Simulation summary

| Formula | Case | Method | Remark | Result |
|---|---|---|---|---|
| CH₃O_ads → CH₃_ads + O_ads on aluminum-terminated Ni₂Al₃(101̄1) | - | harmonic transition-state theory on rev-vdW-DF2 | this method missed its lab check on barriers | log10 k_f(200 °C) in s⁻¹ -2.2; log10 k_f(300 °C) in s⁻¹ 0.7; log10 k_f(400 °C) in s⁻¹ 2.7; log₁₀(k_−1/s⁻¹), reverse step, per site with θ = 1 for each reacting adsorbate, T = 300 °C -13.9 |
| AlH(CH₃)* → AlH* + CH₃* on the Al/Cu-terminated θ-CuAl₂(101) surface | - | harmonic transition-state theory on RPBE//rev-vdW-DF2 | - | log10 k_f(200 °C) in s⁻¹ 2.6; log10 k_f(300 °C) in s⁻¹ 4.3; log10 k_f(400 °C) in s⁻¹ 5.5; log₁₀(k_−1/s⁻¹), reverse step, per site with θ = 1 for each reacting adsorbate, T = 300 °C 6.3 |
| the reaction cyclo[C(CH3)(SiCl2)CHCHCHCH]* → cyclo[C(CH3)(SiCl)CHCHCHCH]* + Cl* on Si-terminated HfSi(210) (axes b < c < a) | - | harmonic transition-state theory on optB88-vdW//rev-vdW-DF2 | the same calculation in rev-vdW-DF2 missed its lab check on barriers | log10 k_f(200 °C) in s⁻¹ 13.0; log10 k_f(300 °C) in s⁻¹ 13.1; log10 k_f(400 °C) in s⁻¹ 13.1; log₁₀(k_−1/s⁻¹), reverse step, per site with θ = 1 for each reacting adsorbate, T = 300 °C 6.5 |
| reaction MoO(PhEt)* → MoO* + PhEt* on Mo(321) | PhEt: ethylbenzene | harmonic transition-state theory on optB88-vdW//rev-vdW-DF2 | the same calculation in rev-vdW-DF2 missed its lab check on barriers; an adsorbate's ring lies on the surface, and has nearly left its metal | log10 k_f(200 °C) in s⁻¹ 5.5; log10 k_f(300 °C) in s⁻¹ 6.8; log10 k_f(400 °C) in s⁻¹ 7.7 |
| cod* + O* → cyclo[CCH₂CH₂CHCHCH₂CH₂CH]* + OH* step on a Rh(100) slab | cod: 1,5-cyclooctadiene | harmonic transition-state theory on RPBE//rev-vdW-DF2 | - | log10 of the forward rate constant in s⁻¹ at 200 °C, per site at unit coverages 3.8; log10 of the forward rate constant in s⁻¹ at 300 °C, per site at unit coverages 5.3; log10 of the forward rate constant in s⁻¹ at 400 °C, per site at unit coverages 6.4; log₁₀(k_−1/s⁻¹), reverse step, per site with θ = 1 for each reacting adsorbate, T = 300 °C 2.6 |
| reaction Ir(EtCp)(cod)* + O* → Ir(EtCp)* + cyclo[CH(O)CH2CH2CHCHCH2CH2CH]* on Ir(211) | cod: 1,5-cyclooctadiene | harmonic transition-state theory on optB88-vdW//rev-vdW-DF2 | the same calculation in rev-vdW-DF2 missed its lab check on barriers; an adsorbate's ring lies on the surface, and has nearly left its metal; the barrier may be far too high, as the path may not begin at the reactant's lowest pose; only an estimate, as no saddle converged | log10 of the forward rate constant in s⁻¹ at 200 °C, per site at unit coverages -13.1; log10 of the forward rate constant in s⁻¹ at 300 °C, per site at unit coverages -8.2; log10 of the forward rate constant in s⁻¹ at 400 °C, per site at unit coverages -4.7; log₁₀(k_−1/s⁻¹), reverse step, per site with θ = 1 for each reacting adsorbate, T = 300 °C -14.5 |
| surface reaction CNH₂_ads → CNH_ads + H_ads on tetragonal MoSi₂(110) terminated by both Mo and Si atoms | - | harmonic transition-state theory on rev-vdW-DF2 | this method missed its lab check on barriers | log10 k_f(200 °C) in s⁻¹ 1.3; log10 k_f(300 °C) in s⁻¹ 3.4; log10 k_f(400 °C) in s⁻¹ 4.9; log₁₀(k_−1/s⁻¹), reverse step, per site with θ = 1 for each reacting adsorbate, T = 300 °C 6.2 |
| Ni(iPr-amd)2* → Ni(CH₃CH(CH₃)NC(CH₃)NC(CH₃)CH₃)(iPr-amd)* + H* on Al/Ni-terminated NiAl(110) with 3.0 C₂H₅ per nm² preadsorbed | 1.64 nm² cell, iPr-amd: N,N'-diisopropylacetamidinate | harmonic transition-state theory on optB88-vdW//rev-vdW-DF2 | the same calculation in rev-vdW-DF2 missed its lab check on clean surfaces' barriers; may be too fast, as any rise to the separated fragments isn't counted | log10 k_f(200 °C) in s⁻¹ 3.6; log10 k_f(300 °C) in s⁻¹ 5.7; log10 k_f(400 °C) in s⁻¹ 7.1; log10(reaction probability per collision from the gas) at 300 °C, site blocking by the layer ignored -1.3 |